{"compound": "Al2NP", "space_group": "P3m1, no. 156", "method": "PET-MAD-S 1.6 (machine-learned potential)", "lowest optical phonon at the zone centre (negative if imaginary) [cm⁻¹]": 170.8}
{"compound": "Mg3Al4", "space_group": "C2/m, no. 12", "method": "PET-MAD-S 1.6 (machine-learned potential)", "lowest optical phonon at the zone centre (negative if imaginary) [cm⁻¹]": 113.9}